Computed values

fcc Cu Σ5 (210)[001] symmetric tilt grain boundary with Mn segregant, substituted for Cu, areal solute concentration 7.0 atoms/nm² by r²SCAN → nearest-neighbour Mn–Cu spacing (minimum) 2.65 Å, Bader charge of the Mn solute 0.77 e, dilation normal to the GB plane relative to the clean GB 0.29 Å, magnetic moment at the Mn solute site 4.12 μ_B